1. orthorhombic ZnTiO3 [Cmc21, no. 36]: r2SCAN meta-GGA ε(0) 119.1; vs measured: ZnTiO3 (R-3): static permittivity = 20 (at 1 MHz)
2. tetragonal CsK2AsO4 [I-42m, no. 121], at 5 GPa: r2SCAN meta-GGA ε(0) 7.7
3. Cs2TlTaSe4 [I-42m]: r2SCAN meta-GGA ε(0) 10.4
4. orthorhombic LaYS3 [Cmcm, no. 63]: DFT (PBEsol) (remark: doubtful) ε(0) 19.1
5. tetragonal Be2SeTe [I-42d, no. 122], +2.25% biaxial strain in the (100) plane: r2SCAN+D3(BJ) ε(0) 8.1
6. monoclinic Lu2BiAsO8 [C2, no. 5]: r2SCAN meta-GGA ε(0) 17.7
7. tetragonal BeNa2SiSe4 [I-4, no. 82]: r2SCAN meta-GGA ε(0) 9.1
8. tetragonal RbLiGa2S4 [I-4, no. 82]: DFT (PBEsol) ε(0) 11.3
9. rhombohedral CaSb2SnO6 [R3, no. 146]: DFT (PBEsol) ε(0) 10.4
10. monoclinic CaBiBO4 [C2/m, no. 12]: DFT (PBEsol) ε(0) 23.1
11. trigonal Mg2HgZnS4 [P3m1, no. 156], at 1 GPa: DFT (PBEsol) (remark: doubtful) ε(0) 9.5
12. tetragonal BeLiVO4 [I-4, no. 82], +2.25% biaxial strain in the (100) plane: r2SCAN meta-GGA ε(0) 7.6
13. CsK2YNb2O8 [P-3m1]: r2SCAN meta-GGA ε(0) 10.1
14. rhombohedral Ti2PtNiGe2 [R3m, no. 160], -2% uniaxial strain along [0001]: DFT (PBEsol) (remark: doubtful) ε(0) 26.4
15. orthorhombic Ba4SeTe3 [Cmmm, no. 65], +0.8% biaxial strain in the (001) plane: DFT (PBEsol) ε(0) 13.8
16. 8H-SiC, at 2 GPa: DFT (PBEsol) ε(0) 10.5; vs measured: SiC (hexagonal (α), P63mc) at ambient pressure: static permittivity = 10